MgBeGeO4 in Pnma, No. 62 (temperature: 300) was studied in Boltzmann equation in PET-MAD, on a structure that the potential relaxed and DFT didn't, where its share of the lattice thermal conductivity that is tunnelling between modes at 300 K by the Boltzmann equation in a learned potential equals 2 %, its share of the heat-carrying phonons' scattering that is by four-phonon collisions at 300 K by the Boltzmann equation in a learned potential equals 2 % and its free path beyond which half of the heat is carried at 300 K by the Boltzmann equation in a learned potential equals 55.8 nm.
Sr2ZnTeO6 in P2_1/c, No. 14 (temperature: 300) was studied in Boltzmann equation in PET-MAD, on a structure that the potential relaxed and DFT didn't, where its share of the lattice thermal conductivity that is tunnelling between modes at 300 K by the Boltzmann equation in a learned potential equals 16 %, its share of the heat-carrying phonons' scattering that is by four-phonon collisions at 300 K by the Boltzmann equation in a learned potential equals 8 % and its free path beyond which half of the heat is carried at 300 K by the Boltzmann equation in a learned potential equals 13.6 nm.
Within Boltzmann equation in PET-OMat, on a structure that the potential relaxed and DFT didn't, Ho2YSbO3 in C2/m, No. 12 (temperature: 300) is found to have a share of the lattice thermal conductivity that is tunnelling between modes at 300 K by the Boltzmann equation in a learned potential of 17 %, a share of the heat-carrying phonons' scattering that is by four-phonon collisions at 300 K by the Boltzmann equation in a learned potential of 19 %, a free path beyond which half of the heat is carried at 300 K by the Boltzmann equation in a learned potential of 18.2 nm, a lattice thermal conductivity along a at 300 K by the Boltzmann equation in a learned potential of 1.56 W/(m K), a lattice thermal conductivity along b at 300 K by the Boltzmann equation in a learned potential of 1.99 W/(m K) and a lattice thermal conductivity along c at 300 K by the Boltzmann equation in a learned potential of 1.26 W/(m K).
SrCa2I6 (strontium calcium iodide) in C2/m, No. 12 (temperature: 300) was studied in Boltzmann equation in PET-MAD, on a structure that the potential relaxed and DFT didn't, where its share of the lattice thermal conductivity that is tunnelling between modes at 300 K by the Boltzmann equation in a learned potential equals 16 %, its share of the heat-carrying phonons' scattering that is by four-phonon collisions at 300 K by the Boltzmann equation in a learned potential equals 20 % and its free path beyond which half of the heat is carried at 300 K by the Boltzmann equation in a learned potential equals 11.7 nm.